{"formula": "CoSi2(111) without adsorbates, its outer trilayer consisting of one Co plane between two Si planes", "case": "reacted SnCl4 (split into Cl2Sn (on Co and Si) and 2 × Cl (on Co and Si)), at a coverage of 0.91/nm²", "xc": "r2SCAN on r2SCAN+rVV10 geometries", "remark": "other products may be lower", "work function with the adsorbate [eV]": 4.81}
{"formula": "a-InZnO (In:Zn = 1:1)", "case": "O atom (bonded to 3 In and 1 Zn; 2.37 Å from the defect) at an O vacancy with one H 4.6 Å away (charge -1; as H on metal; the missing O was bonded to 3 In and 1 Zn; the metals nearest to the vacant site are In at 1.7 Å, In at 2.3 Å, In at 2.5 Å, In at 2.5 Å and Zn at 3.5 Å)", "xc": "HSE06 on r2SCAN geometries", "remark": "such values missed their lab check; a learned potential made the glass; it may ionize in a larger cell; metals trap two of the electrons, and in HSE06 such forms are almost never as stable as charge +1", "quadrupole coupling C_Q of ¹⁷O [MHz]": -2.81}
{"formula": "NZr", "sg": "Fm-3m, no. 225", "case": "stretched equally in all directions within (110), thickness unconstrained", "xc": "DFT-r2SCAN", "remark": "past the first instability in r2SCAN", "strain energy (at 10% biaxial strain) [meV/atom]": 317.0, "strain energy (at 12% biaxial strain) [meV/atom]": 439.8, "strain energy (at 14% biaxial strain) [meV/atom]": 576.3, "strain energy (at 16% biaxial strain) [meV/atom]": 723.9, "strain energy (at 18% biaxial strain) [meV/atom]": 880.5, "strain energy (at 20% biaxial strain) [meV/atom]": 1044.0}
{"formula": "outward migration of atomic hydrogen at the aluminum-terminated (100) surface of NiAl", "case": "1.5 H/nm², most stable site at 2.15–4.3 Å depth → most stable site at depth ≤ 2.15 Å", "xc": "r2SCAN+rVV10 on rescaled rev-vdW-DF2 geometries", "remark": "not checked against measurements", "overall barrier (without zero-point energy) [eV]": 0.57}
{"formula": "the aqueous oxidation of the Ge-H bond of GeH2(SiH3)-H (a cluster model of SiGe) by H2O2 with NH3", "case": "3 further explicit waters, etchant at 1 mol/L, its parts already together, one-step oxidation", "xc": "r2SCAN-D4/SMD//B3LYP-D4", "remark": "this method missed its lab check; the change with temperature is unreliable; B3LYP-D4 and ωB97M-V disagree, so the saddle may be misplaced; ωB97M-V's barriers for Ge and SiGe are far above those from measured etch rates", "log10 of the Eyring rate per bond in s⁻¹ (80 °C, 1 mol/L of preassociated etchant)": -2.8}
{"formula": "MoN", "sg": "Pnma, no. 62", "case": "interstitial bromine diffusion, kick-out configuration with Br in place of N at the energy minimum, transport along the fastest axis [010], 1 bar Br2 atmosphere, hypothetical dilute solution with no compound forming", "xc": "r2SCAN+rVV10 + harmonic transition-state theory on rescaled r2SCAN geometries and vibrations", "remark": "not checked against measurements; the defect's cell may have distorted, which slightly raises its energy; the small cell strains the interstitial, raising its energy; the small cell strains the saddle, raising its energy; the barrier along one axis is at rougher settings; one hop wasn't confirmed by a DFT saddle, so a barrier may be higher; a lower path may have been missed", "log10 of the permeability in atoms/(m s) (100 °C)": -156.3, "log10 of the permeability in atoms/(m s) (400 °C)": -79.3, "log10 of the permeability in atoms/(m s) (800 °C)": -43.5}
{"formula": "a-InGaO (In:Ga = 3:1)", "case": "In atom (bonded to 5 O; to 6 O without the defect; 2.57 Å from the defect) at an O vacancy (charge 0; the missing O was bonded to 3 In and 1 Ga; nearest metals In at 1.5 Å, In at 2.4 Å, Ga at 2.5 Å, In at 2.6 Å and In at 2.8 Å)", "xc": "HSE06 on r2SCAN geometries", "remark": "such values missed their lab check, which had only other elements; a learned potential made the glass; it may ionize in a larger cell; includes a lasting rearrangement of the glass", "quadrupole coupling C_Q of ¹¹⁵In [MHz]": 225}
{"formula": "OH-terminated α-cristobalite SiO2(101) (4.9 single silanols/nm²)", "case": "etch step (*O)3Si(OH) + HF(g) + H2O(g) → (*O)2SiF(OH) + *OH + H2O(g) (HF breaking the Si-O back bond, with H2O as the proton's relay), 1.63 nm² supercell", "xc": "transition-state theory on RPBE//r2SCAN+rVV10", "remark": "r2SCAN+rVV10 missed its lab check on barriers", "log10 of the rate constant of crossing the barrier in s⁻¹ (from the adsorbed state, 25 °C)": -10.7, "log10 of the rate constant of crossing the barrier in s⁻¹ (from the adsorbed state, 250 °C)": -0.8, "log10 of the rate constant of crossing the barrier in s⁻¹ (from the adsorbed state, 600 °C)": 4.4}
{"formula": "an N vacancy near the interface of SiO2 on Si3N4 (model 2)", "case": "0.4 Å into the amorphous SiO2 from interface 2, at a site bonded to 3 Si", "xc": "DFT-HSE06", "remark": "one site in one model; a metastable level; includes a wider rearrangement of the stack; the defect moves or rebonds away from this site; this method missed its lab check", "transition level above valence band of amorphous Si3N4 (+1/0) [eV]": 2.90, "transition level below conduction band of amorphous Si3N4 (+1/0) [eV]": 1.55, "transition level above valence band of amorphous SiO2 (+1/0) [eV]": 5.52, "transition level below conduction band of amorphous SiO2 (+1/0) [eV]": 1.95}
{"formula": "Rh(acac)3(ads) + O(ads) → Rh(acac)2(ads) + CH3C(O)2CHC(CH3)O(ads) on Rh(211)", "case": "acac: acetylacetonate", "xc": "rev-vdW-DF2", "remark": "this method missed its lab check; only an estimate, as no saddle converged", "activation barrier from the separately adsorbed reactants [eV]": 2.38}
{"formula": "H2O on the Al/Cu-terminated (101) facet of the θ phase of CuAl2", "xc": "rev-vdW-DF2", "shortest bond from adsorbate O to surface Al [Å]": 2.04, "longest O-H bond length within the adsorbate [Å]": 1.00}
{"formula": "the gas-phase protolysis ZrF4 + (CH3)3CNH2 → Zr((CH3)3CNH)F3 + HF", "xc": "ωB97X-D3(BJ)", "Zr-N distance (new bond in the first product) [Å]": 2.01, "Zr-N Mayer bond order (new bond in the first product)": 1.00, "Hirshfeld charge on the Zr in the first product [e]": 0.89, "H-F distance (new bond in the second product) [Å]": 0.93, "H-F Mayer bond order (new bond in the second product)": 0.97}
{"formula": "free-standing (101) slab of polar orthorhombic (Pca21) Hf0.5Zr0.5O2 with 8 cation layers", "case": "polarization along c, alternating Hf/Zr cation planes, 37 Å² surface cell with 1 O added per face in a peroxo configuration", "xc": "one-shot HSE06 on r2SCAN+rVV10 orbitals and geometries", "remark": "not checked against measurements; the bare film is only metastable; it may have no barrier to the lower form; only metastable", "change in ionisation energy from the bare film (from the bulk band edge, mean of both faces) [eV]": 0.74}
{"formula": "dissociation of adsorbed Si2H6 into 2 adsorbed SiH3 on Ru(0001) at an acac precoverage of 1.9 nm⁻²", "case": "1.59 nm² cell, acac: acetylacetonate", "xc": "optB88-vdW//rev-vdW-DF2", "remark": "the same calculation in rev-vdW-DF2 missed its lab check on clean surfaces' barriers; the barrier may be too high, as the path starts above the reactants' lowest state; an earlier saddle may be higher", "energy of the transition state relative to the gas-phase reactant [eV]": -3.40}
{"formula": "α-In2Se3-prototype monolayer GaInSe2Te (top to bottom Se-In-Te-Ga-Se)", "case": "the polar form is the one with its fourfold metal below, lowest form kept from a search in a 1×1 cell, on the polar form's lattice, space group P3m1", "xc": "r2SCAN+rVV10", "remark": "not checked against measurements; rough, as the gap is nearly or fully closed; only roughly relaxed, and may have returned to the polar or another known form", "magnitude of the electrostatic potential step across it [V]": 1.05, "thickness between its outer atomic planes [Å]": 6.81}
{"formula": "wurtzite AlN", "sg": "P63mc", "case": "Zn on Al's site next to Zr on Al's site, charge +1, spin 1/2, about Cs symmetry, nucleus: Zn with 4 N at 1.96 to 2.18 Å, part of the defect, 2.18 Å from the atom with the most spin", "xc": "DFT-HSE06", "quadrupole coupling eQVzz/h of ⁶⁷Zn [MHz]": 48.8, "field-gradient asymmetry η": 0.25, "net spin on the atom (in its Voronoi cell) [electrons]": 0.050, "net s spin on the atom (in its PAW sphere) [electrons]": -0.012, "net p spin on the atom (in its PAW sphere) [electrons]": 0.021, "net d spin on the atom (in its PAW sphere) [electrons]": 0.043}